According to r2SCAN+rVV10, V_O defect in the interface region of a-Al2O3 on a-InGa3Zn2O8 (1.3 Å into the amorphous Al2O3 from interface 2, total charge 0, reaction: the O vacancy + H2 → 2 H on its cations) (remark: one path at one site in one model; not checked against measurements) has a forward energy barrier of 0.20 eV, a reverse activation energy of 1.54 eV and a reaction energy of -1.35 eV.